First-principles data

| Compound | Space group | Case | Functional | Remark | Result |
|---|---|---|---|---|---|
| gaseous MoCp(OMe)⁻ | - | doublet, anion of: (cyclopentadienyl)(methoxo)molybdenum | ωB97X-D3(BJ) | - | shortest Mo–C bond length (central atom to ligand) 2.177 angstrom; max. central atom-ligand distance d(Mo-C) 2.346 angstrom; internuclear separation R(Mo–O) 1.898 angstrom; ∠Cp–Mo–O 174 degrees |
| monoclinic Ni3ZnB2 (nickel zinc boride) | C2/m | relaxed using the r2SCAN functional, b the shortest axis and a the longest | DFT-r2SCAN | - | vF (Fermi-surface average) 4.35 ×10⁵ m/s |
| vacancy-compensated B-doped HfO2 (monoclinic, P21/c) with 6.25% B on cation sites and 1.56% vacancies on O sites | - | relaxed lattice parameters and positions (zero stress), one Hf30B2O63 SQS, no configurational averaging | DFT-r2SCAN | not checked against measurements | pseudocubic lattice parameter, shortest axis 5.116 angstrom; intermediate pseudocubic lattice parameter 5.142 angstrom; longest pseudocubic lattice parameter 5.318 angstrom |
| antipolar orthorhombic (Pbca) ZrO2 with Ge on 12.5% of the cation sites, with the dopants clustered on neighbouring sites | - | stress-free, Zr28Ge4O64 cell | r2SCAN+rVV10 | not checked against measurements | energy difference from the polar Pca2_1 phase, E − E(Pca2_1) 60.5 meV per formula unit |
| hexagonal lanthanum(III) oxide | - | N in an interstitial position, minimum-energy geometry along the jump path | DFT-PBEsol | not checked against measurements | relaxation volume at charge -3, Fermi level at the top of the valence band 15.2 Å^3; relaxation volume in charge state -3 with the Fermi level at the conduction band minimum 14.2 Å^3 |
| Si(001) 2×1 surface without co-adsorbates | - | reaction C2H5* → H* + C2H4(g) (β-hydride elimination; the group's β H atom goes to a surface Si atom that is two bonds from its site) at the two atoms of one dimer (Si-C2H5 and Si-H), surface supercell of 2.36 nm² | transition-state theory on rev-vdW-DF2//r2SCAN+rVV10 | not checked against measurements; a state with two lone dangling bonds may have a lower, spin-polarized form | log10 k (k in s⁻¹) at 400 °C 1.1; log10 k (k in s⁻¹) at 600 °C 3.9; log10 k (k in s⁻¹) at 800 °C 5.6; log10 k (k in s⁻¹) at 1000 °C 6.9 |
| reaction Cu(Me-amd)* + O* → Cu(CH3NC(CH3)NCH2)* + OH* on Cu(111) | - | Me-amd: N,N'-dimethylacetamidinate | r2SCAN+rVV10//rev-vdW-DF2 | the same calculation in rev-vdW-DF2 missed its lab check | activation barrier with respect to the separately adsorbed reactants 0.95 eV |
| amorphous SiO2 with 4.1 F per nm² | - | etch step (*O)SiF3 + HF(g) + HF(g) → *OH + HF(g) + SiF4(g) (HF breaking the last Si-O back bond, with a second HF as the proton's relay; once the site has reacted with 1 HF), at the Si that starts bonded to F at 1.56, F at 1.57, F at 1.57 and O at 1.61 Å, whose 1.61 Å bond breaks, 1.45 nm² cell | r2SCAN+rVV10 | one patch of a glass that a learned potential made; one site of one small amorphous model; the surface is metastable, as it has a lower form | change in outward dipole moment per cell from the initial surface to the transition state 0.09 e Å; shift in the out-of-plane dipole per cell relative to the pre-step surface (positive toward vacuum, after reaction and loss of any volatile product) 0.42 e Å |
| V_N defect in the interface region of Si4O5N2 on Si(001) | - | depth 0.1 Å from interface 2 into amorphous Si4O5N2, site bonded to 3 Si, EF at VBM(Si), relative to gas-phase N2 molecules | DFT-r2SCAN | one site in one model; the defect moves or rebonds away from this site; not checked against measurements | E^f (q = +1) 2.57 eV; E^f (q = 0) 3.32 eV |
| vapor-phase GeCl(OH) splitting into neutral GeCl and OH fragments | - | - | B2GP-PLYP-D3(BJ)//ωB97X-D3(BJ) | not checked against measurements | BDE(0 K) 4.45 eV |
| Ge-centred dangling bond with Si₂Ge back-bonds near the SiO2/Si0.25Ge0.75(001) interface with Si0.25Ge0.75 at its own relaxed lattice constant | - | z = 0.9 Å into Si0.25Ge0.75, with z = 0 at interface 1 | HISS | one site in one model; one charge is only metastable; the same calculation in HSE06 failed its lab check on Si and SiC | (+1/0) charge transition level above the VBM of Si0.25Ge0.75 -0.37 eV |
| stack of α-In2Se3-type In2S3 (fourfold side down), α-In2Se3-type In2S3 (fourfold side up) and α-In2Se3-type In2S3 (fourfold side down) (bottom to top) in AbBcA BcAaB AbBcA stacking | - | stacking written from the bottom layer up, anion sites capitalized | DFT (LDA) | not checked against measurements | ⟨φ⟩_2 − ⟨φ⟩_1 (layer averages of the electrostatic potential at the atoms, numbered from the lowest layer) 5.0 mV; ⟨φ⟩_3 − ⟨φ⟩_2 (layer averages of the electrostatic potential at the atoms, numbered from the lowest layer) -22.2 mV |
| gaseous Mo(C2H4) | - | name: (ethylene)molybdenum | r2SCAN-D4//ωB97X-D3(BJ) | not checked against measurements; a ground state's spin is unsure | adiabatic electron affinity 0.41 eV; vertical detachment energy of the anion 0.39 eV |
| amorphous In-Ga-Zn oxide (In:Ga:Zn = 1:1:4) | - | In atom (bonded to 5 O; 2.92 Å from the defect) at interstitial H (charge +1; as a hydroxyl; nearest metals Zn at 2.5 Å, In at 2.6 Å, Ga at 2.7 Å, In at 2.8 Å and Zn at 2.9 Å) | DFT-r2SCAN | such values missed their lab check, which had only other elements; a learned potential made the glass | ¹¹⁵In NMR quadrupolar coupling parameter C_Q -201 MHz; EFG asymmetry parameter η 0.71 |
| w-ZnO:Mg with Mg at 66.7% of cation sites | - | (0001) epitaxial film, -3% biaxial strain, alloy modeled by one Mg32Zn16O48 SQS | DFT (LDA) | not checked against measurements | static dielectric constant in the c-plane, strain-clamped 6.19; clamped static relative permittivity along the c axis 6.80 |
| indium gallium oxide (amorphous, 3 In per 1 Ga) | - | O atom (neighbours In at 2.11 Å (which has 5 O), In at 2.17 Å (5 O), In at 2.28 Å (5 O), In at 2.33 Å (5 O); 2.75 Å from the defect) at an O vacancy (charge +1; the missing O was bonded to 4 In; nearest metals In at 2.0 Å, In at 2.2 Å, In at 2.3 Å, In at 3.0 Å and Ga at 3.2 Å) | LAK on r2SCAN geometries | not checked against measurements; a learned potential made the glass; it may ionize in a larger cell; this form is never the stable one in HSE06 | ¹⁷O isotropic hyperfine coupling constant -71.2 MHz; ¹⁷O hyperfine principal value (smallest in magnitude) -62.0 MHz; intermediate-magnitude ¹⁷O A-tensor principal component -62.2 MHz; ¹⁷O hyperfine principal value (largest in magnitude) -89.4 MHz |
| one sodium atom on an unsupported 1H-MoS2 monolayer with two neighbouring columns of sulfur removed | - | - | r2SCAN+rVV10 | not checked against measurements | ΔE‡ for passage through the sheet, relative to the landing site 3.82 eV |
| amorphous InGaZnO4 with a low mass density of 5.24 g cm⁻³ | - | Zn atom (neighbours O at 1.94, 1.96 and 1.97 Å; nearest metal Ga at 2.81 Å; 2.0 Å from the defect) at an O vacancy (charge +1; the missing O was bonded to 1 In, 1 Ga and 1 Zn; nearest metals Ga at 1.5 Å, Zn at 2.0 Å, In at 2.4 Å, Zn at 3.0 Å and In at 3.6 Å) | HSE06 on r2SCAN geometries | not checked against measurements; a learned potential made the glass; the isotropic part lacks core polarization; this form is never the stable one in HSE06 | isotropic ⁶⁷Zn hyperfine coupling constant 130 MHz; ⁶⁷Zn hyperfine principal value (smallest in magnitude) 118 MHz; intermediate-magnitude ⁶⁷Zn A-tensor principal component 126 MHz; principal value of A(⁶⁷Zn) with the largest magnitude 145 MHz |
| zinc-blende boron monophosphide | - | As on the B site, uncharged defects at 1E20/cm3, 300 K, relaxation-time approx. | HSE06 (partly with r2SCAN force constants) + T-matrix and Boltzmann transport | the same calculation in r2SCAN missed its lab check; rough, as its electronic state depends on the k-points; the force constants are rough | phonon frequency at 50% thermal conductivity accumulation 4.8 THz; phonon mean free path at 50% cumulative thermal conductivity 140 nm |
| SiBr3CH3/Mo(110) | - | - | RPBE//rev-vdW-DF2 | the same calculation in rev-vdW-DF2 missed its lab check | E_ads (negative if bound) 0.31 eV; E_f (vs. CH4(g), SiH4(g), HBr(g), H2(g)) -1.55 eV |
| gaseous TaF5 | - | 10 Pa in N2 diluent (100 Pa) | CCSD(T)//PBE0-D3(BJ) | not checked against measurements | lg of the equilibrium fraction of formula units occurring as monomers at 100 °C -2.5; lg of the equilibrium fraction of formula units occurring as monomers at 200 °C -0.2; lg of the equilibrium fraction of formula units occurring as monomers at 300 °C 0.0; lg of the equilibrium fraction of formula units occurring as monomers at 400 °C 0.0 |
| monoclinic ZrO2 | P21/c | vacancy of Zr, charge -1, spin 1/2, about C1 symmetry, nucleus: Zr with 7 O at 2.04 to 2.39 Å, 3.34 Å from the atom with the most spin | DD-PBE0 on HSE06 geometries | the state is in doubt; the isotropic part is numerically unsure by about 3 MHz; the isotropic part lacks core polarization | ⁹¹Zr Fermi contact term A_iso 2.56 MHz |
| the reaction MoO2I2* → MoOI2* + O* on Si-terminated hexagonal MoSi2(10-11) | - | - | r2SCAN+rVV10//rev-vdW-DF2 | this method puts whole depositions too far uphill | ΔE_rxn (species adsorbed separately) -0.51 eV |
| amorphous In-Ga-Zn-O (In:Ga:Zn = 5:1:6) | - | O atom (bonded to 3 In at 2.03 to 2.23 Å), quenched structure 2, no defects | LAK on r2SCAN geometries | such values missed their lab check; a learned potential made the glass | C_Q(¹⁷O) 5.00 MHz |
| dissociation of gaseous CH2FCHF⁺ into CH2FCF and H⁺ | - | parent molecule: 1,2-difluoroethyl radical | ωB97M-V//ωB97X-D3(BJ) | not checked against measurements | energy of dissociation at 0 K 8.80 eV |
| bare Ru(0001) | - | HfCl4 adsorbed on a full inhibitor layer of butanal (bound by butanal → C4H7O* + ½ H2; 3.8 per nm²), 1.57 nm² cell | transition-state theory on optB88-vdW//r2SCAN+rVV10 | not checked against measurements; it binds more strongly between the inhibitors; with estimated vibrations | Arrhenius Ea for molecular desorption at 250 °C 0.49 eV; log10 k_des (k_des in s⁻¹) for desorption of the intact molecule at 150 °C 10.7; log10 k_des (k_des in s⁻¹) for desorption of the intact molecule at 250 °C 11.8; log10 k_des (k_des in s⁻¹) for desorption of the intact molecule at 350 °C 12.5 |
| gas-phase dissociation SiMe2Br2 → SiMeBr2 + CH3 | - | - | B2GP-PLYP-D3(BJ)//ωB97X-D3(BJ) | not checked against measurements | BDE(0 K) 3.81 eV |
| Al_ad on Al/Li-terminated L1_2-Al3Li(110) | - | surface atoms displaced to the lowest-energy structure found in the as-cut cell | r2SCAN + transition-state theory with r2SCAN vibrations | this method missed its lab check on pure metals' adatoms; its lowest form is Al on Li's site plus Li adatom; this form of the face wouldn't be stable in equilibrium | log10 D_defect (cm²/s) at 300 °C, ∥ [001] -4.7; log10(δD_s / cm³ s⁻¹) at 100 °C along [001], stoichiometric crystal -19.2; log10(δD_s / cm³ s⁻¹) at 300 °C along [001], stoichiometric crystal -16.0; log10(δD_s / cm³ s⁻¹) at 400 °C along [001], stoichiometric crystal -15.1 |
| bare (110) face of tungsten | - | reaction W-[C2H6Si]* + HfCl4 → W-HfCl3* + [C2H6Si]Cl* at a full inhibitor layer of dichlorodimethylsilane (bound by SiMe2Cl2 → SiC2H6* + 2 Cl*; 2.0 per nm²), supercell area of 1.48 nm² | rev-vdW-DF2//r2SCAN+rVV10 | not checked against measurements; from a constrained structure, not a true saddle | transition-state energy relative to the separated reactants 1.34 eV; activation energy Ea referenced to the adsorbed state 2.28 eV |
| gas-phase formation of SiHCl2I and HCl from SiHCl3 and HI by protonolysis | - | - | r2SCAN-D4//ωB97X-D3(BJ) | - | molar reaction enthalpy ΔrH at T = 298 K 20.5 kJ/mol |
| θ-aluminium oxide | - | Al vacancy, charge 0, spin 3/2, on the Al site with 4 O at a mean 1.77 Å, about C2 symmetry, nucleus: Al with 6 O at 1.85 to 2.02 Å, 1.9 Å from the atom with the most spin, mean of 4 alike | DD-PBE0 on HSE06 geometries | the ground state is unsure | ²⁷Al CQ 3.49 MHz; net spin within the atom's Voronoi cell -0.005 electrons |
| Al at the coincidence interface of Rh(111) with bcc Ta(110) | - | one solute atom per 0.75 nm², matched at 6:5 surface cells, rotated by 19.5°, Ta strained by -0.4% and -2.4% | DFT-r2SCAN | not checked against measurements; an idealized interface, with no sites tried inside the Ta; the host has moments that may be an artifact; the conductor would break within itself first | E_seg^FS, solute from a bulk substitutional site in Rh to the Rh fracture surface (negative = binding) -0.24 eV |